First-principles data

When Ca₃IrC₄ (C2/m) (spin-restricted) is calculated with r2SCAN, the formation energy is -0.3 eV/atom.

When YbAuCd (P-62m) is calculated with PET-OMat, quasi-harmonic to first order (on a structure that the potential relaxed and DFT didn't), the thermal expansion along a at 300 K by a learned potential is 18.2 10⁻⁶/K, the thermal expansion along b at 300 K by a learned potential is 18.2 10⁻⁶/K and the thermal expansion along c at 300 K by a learned potential is 3.3 10⁻⁶/K.

We ran PBEsol on MgRh₂Tl (Fm3̄m) and found that its resistivity at 300 K of a square wire 8 nm wide is 24.2 μΩ cm.

When NbFeRu₂ (P4/mmm) is calculated with r2SCAN, the density is 9.98 g/cm³, the energy above competing phases is 31 meV/atom, the cohesive energy is 6.12 eV/atom and the states at Fermi level is 0.37 per eV per atom.

When Cs2SnO2 (P212121) is calculated with r²SCAN+rVV10, the magnetic moment is 0.0 μB/atom.

We ran r2SCAN on La6PbSn (Fm-3m) and found that its density is 7.39 g/cm³, its energy above competing phases is 7 meV/atom, its cohesive energy is 4.23 eV/atom and its states at Fermi level is 1.27 per eV per atom.

When SrPd₂Be₂ (I4/mmm) (wavelength: 633, thickness: 10) is calculated with PBEsol, from the optical spectrum, the plasma energy of the free electrons is 4.01 eV.

When Cu3NbSe2S2 (Cmm2) is calculated with HSE06, the magnetic moment is 0.0 μB/atom.

When TlNi2S3 (R-3m) is calculated with DD-r²SCANH with spin-orbit coupling, the calculated band gap is 0.8 eV.

When CuNiCo₂O₄ (P2/m) is calculated with r²SCAN+U, the magnetic moment is 0.4 μB/atom.

We ran r2SCAN on KP₂N₃F₂ (Pnc2) and found that its volume is 13 Å³/atom.

When YbPdSn (Pnma) is calculated with r2SCAN, the calculated band gap is 0.0 eV.

We ran r²SCAN, of the electrons alone, at long wavelengths on NaAsF₆ (Fm3̄m) and found that its refractive index is 1.304 and its birefringence is 0.000.

We ran r2SCAN on LaAuOF₂ (Pnma) and found that its density is 6.57 g/cm³, its energy above competing phases is 274 meV/atom and its cohesive energy is 5.22 eV/atom.

When LaRu₄Ir₄Ga₈ (I4/mmm) is calculated with r2SCAN, the cohesive energy is 5.25 eV/atom and the states at Fermi level is 0.505 per eV per atom.

We ran r²SCAN with spin-orbit coupling, by independent particles and with the shift to HSE06's gap, where absorption reaches 1 per μm on CsLuSn2O6 (Cmcm) (gap: HSE06, wavelength: 589, thickness: 500) (remark: by direct transitions alone, 0.28 eV above the indirect gap) and found that its photon energy at which absorption reaches 1 per μm with spin-orbit coupling is 4.54 eV.